At the GGA-PBEsol level, a hexagonal Ru2B3(10-10) slab in P63/mmc, #194 (10.0-Å-thick slab) shows an average nearest-neighbour interatomic distance of 2.004 Å, a height difference between the highest and lowest nuclei in the film of 8.165 Å and a minimum interatomic distance of 1.751 Å.